{"formula": "orthorhombic BaSrAg2Ga6", "sg": "Amm2, #38", "xc": "DFT-PBEsol", "D(E) averaged from about 0.4 eV below to about 0.4 eV above EF [states/eV per atom]": 0.389, "Hill shear modulus [GPa]": 27.72, "Hill Young's modulus EH [GPa]": 71.89, "maximum zone-centre phonon frequency ω_max of the modelled cell [1/cm]": 201.7, "mixing enthalpy with respect to I4mm BaAgGa3 and I4mm SrAgGa3 [meV atom⁻¹]": 0.810, "ν (Hill average)": 0.296}
{"formula": "tetragonal Sc6CuAuIn4", "sg": "I4/mmm, #139", "case": "+3% isotropic strain within the (001) plane", "xc": "WC", "D(E) averaged from about 0.4 eV below to about 0.4 eV above EF [states/eV per atom]": 0.826}
{"formula": "tetragonal CoNiMn2", "sg": "P4/mmm, #123", "xc": "LDA (VWN)", "D(E) averaged from about 0.4 eV below to about 0.4 eV above EF [states/eV per atom]": 0.922, "spin polarization ratio near the Fermi energy [%]": 25.67, "maximum local spin moment [μ_B]": 3.126}
{"formula": "monoclinic Sc3N2", "sg": "C2/m, #12", "xc": "r²SCAN+rVV10", "D(E) averaged from about 0.4 eV below to about 0.4 eV above EF [states/eV per atom]": 0.362}
{"formula": "monoclinic Rh3Cu6InSn2", "sg": "C2/m, #12", "xc": "DFT-r2SCAN", "D(E) averaged from about 0.4 eV below to about 0.4 eV above EF [states/eV per atom]": 0.358, "maximum zone-centre phonon frequency ω_max of the modelled cell [1/cm]": 233.4, "mixing enthalpy with respect to P4/mmm RhCu2In and P4/mmm RhCu2Sn [meV atom⁻¹]": -7.127}
{"formula": "BaPtZnIn", "sg": "Cm", "xc": "SG4", "D(E) averaged from about 0.4 eV below to about 0.4 eV above EF [states/eV per atom]": 0.578}
{"formula": "monoclinic Au10ZnAg", "sg": "C2/m, #12", "xc": "WC", "D(E) averaged from about 0.4 eV below to about 0.4 eV above EF [states/eV per atom]": 0.287}
{"formula": "monoclinic Zn2TeCl2", "sg": "C2/m, #12", "xc": "rVV10", "D(E) averaged from about 0.4 eV below to about 0.4 eV above EF [states/eV per atom]": 0.149}
{"formula": "trigonal GeTiS2Se2", "sg": "P3m1, #156", "xc": "r²SCAN-L", "D(E) averaged from about 0.4 eV below to about 0.4 eV above EF [states/eV per atom]": 0.229}
{"formula": "hexagonal LaZnCd", "sg": "P63/mmc, #194", "xc": "rSCAN", "D(E) averaged from about 0.4 eV below to about 0.4 eV above EF [states/eV per atom]": 0.820}
{"formula": "orthorhombic Pt3Au6ZnHg2", "sg": "Cmm2, #35", "case": "(100) in-plane biaxial strain of +2%, no out-of-plane cell relaxation", "xc": "GAM", "D(E) averaged from about 0.4 eV below to about 0.4 eV above EF [states/eV per atom]": 0.342, "E(ε) − E(0) [meV atom⁻¹]": 8.438, "direction-averaged in-plane stress σip (positive for tension) [GPa]": 3.787}
{"formula": "monoclinic Y6C2NO3", "sg": "C2/m, #12", "xc": "AM05", "D(E) averaged from about 0.4 eV below to about 0.4 eV above EF [states/eV per atom]": 0.140}
{"formula": "monoclinic CaEuSn4", "sg": "P2/m, #10", "xc": "vdW-DF-cx+U", "D(E) averaged from about 0.4 eV below to about 0.4 eV above EF [states/eV per atom]": 0.166, "spin polarization ratio near the Fermi energy [%]": 11.56, "maximum local spin moment [μ_B]": 6.759}
{"formula": "orthorhombic Ta2NbSnS8", "sg": "Pmm2, #25", "case": "using the Ta2NbVS8 cell parameters", "xc": "r²SCAN+D3(BJ)", "D(E) averaged from about 0.4 eV below to about 0.4 eV above EF [states/eV per atom]": 0.464}
{"formula": "rhombohedral B6AlP5As2", "sg": "R3m, #160", "xc": "DFT-PBEsol", "D(E) averaged from about 0.4 eV below to about 0.4 eV above EF [states/eV per atom]": 0.153}
{"formula": "tetragonal CaNiRuGe2", "sg": "I-4m2, #119", "xc": "DFT (LDA)", "D(E) averaged from about 0.4 eV below to about 0.4 eV above EF [states/eV per atom]": 0.436}
{"formula": "orthorhombic AlCoRhNi", "sg": "Pmmm, #47", "xc": "AM05+SOC", "D(E) averaged from about 0.4 eV below to about 0.4 eV above EF [states/eV per atom]": 1.311, "maximum local spin moment [μ_B]": 1.376, "maximum absolute local orbital moment [μ_B]": 0.089}
{"formula": "TaVIr10", "sg": "C2/m", "xc": "DFT-PBEsol", "remark": "doubtful: it relaxed to a cell whose proportions differ from the given one's by over 8%", "D(E) averaged from about 0.4 eV below to about 0.4 eV above EF [states/eV per atom]": 0.706, "Hill shear modulus [GPa]": 224.3, "Hill Young's modulus EH [GPa]": 557.3, "maximum zone-centre phonon frequency ω_max of the modelled cell [1/cm]": 232.7, "mixing enthalpy with respect to Cmmm VIr5 and Cmmm TaIr5 [meV atom⁻¹]": 7.682, "ν (Hill average)": 0.242}
{"formula": "monoclinic CuAlSeS", "sg": "Cm, #8", "xc": "DFT-r2SCAN", "D(E) averaged from about 0.4 eV below to about 0.4 eV above EF [states/eV per atom]": 0.097, "maximum zone-centre phonon frequency ω_max of the modelled cell [1/cm]": 502.6, "mixing enthalpy with respect to P3m1 CuAlSe2 and P3m1 CuAlS2 [meV atom⁻¹]": 14.72}
{"formula": "hexagonal WHf3Se8", "sg": "P-6m2, #187", "case": "using the WHf3S8 cell parameters", "xc": "r²SCAN-L", "D(E) averaged from about 0.4 eV below to about 0.4 eV above EF [states/eV per atom]": 0.207}
{"formula": "tetragonal LaNi2Si2", "sg": "I4/mmm, #139", "xc": "PBEsol+SOC", "D(E) averaged from about 0.4 eV below to about 0.4 eV above EF [states/eV per atom]": 0.808}
{"formula": "orthorhombic LaTi2Co2", "sg": "Fmmm, #69", "xc": "vdW-DF-cx", "D(E) averaged from about 0.4 eV below to about 0.4 eV above EF [states/eV per atom]": 0.922}
{"formula": "TaVIr6Al4", "sg": "I4/mmm", "case": "+2.4% uniaxial strain along [001], other dimensions held", "xc": "DFT-r2SCAN", "D(E) averaged from about 0.4 eV below to about 0.4 eV above EF [states/eV per atom]": 0.358, "E(ε) − E(0) [meV atom⁻¹]": 9.527, "uniaxial stress (tension positive) [GPa]": 8.997}
{"formula": "monoclinic VGa", "sg": "P21/m, #11", "xc": "r²SCAN+rVV10+SOC", "D(E) averaged from about 0.4 eV below to about 0.4 eV above EF [states/eV per atom]": 0.543}